DFT results

Cs2Rb3KTa2O8 (R3), (14-50) surface plane | r2SCAN (remark: perhaps lowered by a distortion) | surface energy: 0.31 J/m²
Cu2InAlSe3S (P1) | r2SCAN | net moment: 0.00 μB per atom
SnAs2 (Pbam), temperature: 300 | derived from AMSET without the carriers' screening of phonons (r2SCAN's bands fitted to HSE06's, with spin-orbit coupling), and from the phonons' Boltzmann equation (r2SCAN+rVV10) | peak figure of merit with holes at 900 K for the lattice scaled from 300 K: 1.04
In2Ti5O12 (C2/m), gap: HSE06, wavelength: 248, period: 100, width: 30, height: 150 | Meep, on r2SCAN with the gap of HSE06 | wire-grid extinction ratio at 248 nm: 34.6 dB | wire-grid transmittance at 248 nm: 42 %
MgSb2S4 (C2/m) | r2SCAN+rVV10 | density: 3.64 g/cm³ | cohesive energy: 3.52 eV/atom
Tl4AgGaTe4 (I222) | HSE06 | calculated band gap: 0.81 eV
Ca2CdO2Cl2 (C2/m) | HSE06 | calculated band gap: 4.87 eV
ordered Hg0.5Zn0.5Te (I-42d), temperature: 900, bands: hse06, carriers: holes, doping: 19 | AMSET without the carriers' screening of phonons (r2SCAN's bands fitted to HSE06's, with spin-orbit coupling) | mobility of holes at 900 K by AMSET: 19 cm²/(V s) | mobility of holes at 900 K by AMSET along the second-best axis: 18 cm²/(V s) | share of polar phonons in the pure crystal's scattering of holes at 900 K: 92 % | rate at which polar phonons scatter holes in the pure crystal at 900 K: 166.7 per ps | mobility with 10¹⁹ holes per cm³ at 900 K by AMSET: 18 cm²/(V s) | conductivity with 10¹⁹ holes per cm³ at 900 K by AMSET: 28 S/cm